Calculated properties

formula, space group, case, functional, result
NiIrSbO6, P42nm, -, DFT-r2SCAN, Neel temperature 187 K; mean field temperature 251 K; Curie Weiss temperature 28 K; magnon bandwidth 113 meV; fastest magnon speed 17 km/s
K4SnO4, P-1, "substitutional Cl impurity at the O site, Wyckoff 2i, x = 0.13, y = 0.66, z = 0.58, growth conditions giving the defect its lowest formation energy", r²SCAN with HSE06 band edges, formation energy with Fermi level at valence band top (charge +1) -0.89 eV; formation energy with Fermi level at valence band top (charge 0) 2.15 eV
RuIr3O8, Immm, -, DFT-r2SCAN, Curie Weiss temperature 43 K
Zr3RuCu, Cmcm, -, DFT-r2SCAN, electrons outside the atoms per formula unit 0.17
Be4Te3Se, P-4m2, -, r²SCAN + spin-orbit coupling, "undoped conductivity over relaxation time (a, 900 K) 1.6e-05 ×10¹⁸ per Ω m s; undoped conductivity over relaxation time (c, 900 K) 9.5e-06 ×10¹⁸ per Ω m s"
Pt4AgAu4, I4/mmm, -, DFT-r2SCAN, field gradient Vzz (Pt) -1.27 ×10²¹ V/m²; field gradient's asymmetry (Pt) 0.28; field gradient Vzz (Au) -4.42 ×10²¹ V/m²; field gradient's asymmetry (Au) 0.34
Fe6IrPt, P4/mmm, 193Ir Mössbauer spectrum, DFT-r2SCAN, quadrupole splitting (Ir) 0.95 mm/s; field gradient Vzz (Ir) 6.13 ×10²¹ V/m²; field gradient's asymmetry (Ir) 0.00
Ba2HgS5, Pnma, -, r²SCAN+rVV10, quadrupole coupling size (Hg) 651 MHz; highest NQR line (Hg) 325 MHz